Computed values

According to PBEsol+DMFT, tetragonal NiCoSrP2 (I-4m2) has a calculated electronic band gap of 0.00 eV.
At the HSEsol level, tetragonal Pt3V2 (I4/mmm) shows a mean density of states in a window of roughly ±0.2 eV centred on EF of 0.463 states/eV per atom.
At the optB86b-vdW level, tetragonal NiPt2Cr (P4/mmm) shows a mean density of states in a window of roughly ±0.4 eV centred on EF of 1.210 states/eV per atom, a spin polarization around the Fermi energy of 63.84 % and a largest on-site spin moment of 2.636 Bohr magnetons.
At the HSE06 level, CeAl2Ge2 (P-3m1) shows a calculated electronic band gap of 0.00 eV.
According to r2SCAN, Mg2LaSi2 (P4/mmm) has a unit cell dimension a of 4.319 angstrom and a unit cell dimension c of 5.821 angstrom.
At the vdW-DF2 level, a neutral O interstitial in K2CdN12 (C2/m) (45-atom cell, from the pure elements) (remark: doubtful: it includes the strain energy of another functional's geometry) shows a formation enthalpy of -0.68 eV.
According to OFR2, tetragonal AlScGe (I4/mmm) has a mean atomic volume of 17.6 Å³ per atom.
At the r²SCAN+D3(BJ) level, Mo4S6TeSe (P1) shows a mh* (harmonic average over directions) of 0.843 m₀ and a ΔE_mix vs. Cm Mo2S3Te and Cm Mo2S3Se of 0.625 meV atom⁻¹.
At the PBEsol level, tetragonal AlIr3NbSi (I4/mmm) shows a formation energy of -0.75 eV atom⁻¹.
According to HSEsol, the (010) surface of MgBe2Se3 (Cc) (17.3 Å film) has a conduction band minimum below the vacuum level of 2.89 eV.
According to LDA, rhombohedral Ga4InAsSb4 (R3m) has a mean density of states in a window of roughly ±0.2 eV centred on EF of 0.046 states/eV per atom.
According to HSE06, the tetragonal TaBa2O4 (001) surface (I4/mmm) (6.6 Å thick film) has a calculated electronic band gap of 0.00 eV.
According to HISS, the cubic K2FrAs (110) surface (Fm-3m) (5.9 Å thick film) has a conduction band minimum below the vacuum level of 1.62 eV.
At the r²SCAN+SOC level, the monoclinic SnKH (010) surface (P2_1/m) (9.2 Å thick film) shows a conduction band minimum below the vacuum level of 2.73 eV.
According to r²SCAN+SOC, neutral Sc_i in hexagonal Sn3NiPd2Sc3 (P-62m) (supercell of 27 atoms) has a mean density of states in a window of roughly ±0.4 eV centred on EF of 0.445 states/eV per atom.
According to r2SCAN, a (110) film of Hf2MnRh (about 9 Å thick) has a mean density of states in a window of roughly ±0.2 eV centred on EF of 0.616 states/eV per atom, a spin polarization around the Fermi energy of -45.42 % and a largest on-site spin moment of 3.338 Bohr magnetons.